Simulation summary

Calculations on a Mo atom (bonded to O and 4 Cl, and to O of the surface) of intact adsorbed MoOCl4 on bare monoclinic ZrO2(-111) (coverage 0.75 per nm²) with r²SCAN ΔSCF on r²SCAN+rVV10 geometries (remark: not checked against measurements; partly dissociated, with a bond stretched by over 18%; less sure for a transition metal in a compound) yield an initial-state part of the Mo 3d5/2 BE shift, referenced to Mo bonded to O and 4 Cl in gaseous MoOCl₄ of -0.88 eV.
Calculations on a bilayer of SnSSe (S-Sn-Se from the bottom) sliding from AbC AcB to AbC BaC stacking (stacking sequence read from the bottom up, capital letters denote anions) with optB86b-vdW (remark: not checked against measurements) yield a cell parameter a (kept at the isolated-layer value) of 3.751 angstrom, a change in the electrostatic potential step (top vacuum minus bottom vacuum) of -67.4 mV and a switchable vertical polarization in 2D (half the absolute difference in areal dipole density between the two states) of 0.298 pC/m.
Calculations on an Mg atom inserted into amorphous ZrSiO₄ (defect charge +2, ensemble average over cells) with r²SCAN+rVV10 on r²SCAN geometries (remark: not checked against measurements; a learned potential made the glass) yield an activation barrier for moving 10 Å from the ground-state site of 1.93 eV.
With LDA on PBEsol geometries, we obtain for randomly placed W atoms on Cu sites in Cu (Fm-3m) (5.8 per 100 lattice sites) a density of states at the Fermi level of 0.41 states/(eV atom).